V6O7 (space group R-3), double counting: following, bands: r2scan, kelvin: 600; r²SCAN+DMFT at 600 K, paramagnetic, with an assumed rate for phonons; DMFT Seebeck coefficient at 600 K: 89 μV/K
MnFeSi4 (space group Cmce), double counting: fixed, bands: r2scan, kelvin: 600; r²SCAN+DMFT at 600 K with a fixed double counting, paramagnetic, with an assumed rate for phonons (remark: sensitive to the assumed scattering); DMFT Seebeck coefficient at 600 K: 80 μV/K
CaCu3Co4O12 (space group Im-3), double counting: following, bands: r2scan, kelvin: 600; r²SCAN+DMFT at 600 K, paramagnetic, with an assumed rate for phonons (remark: with mostly assumed scattering); DMFT Seebeck coefficient at 600 K: 155 μV/K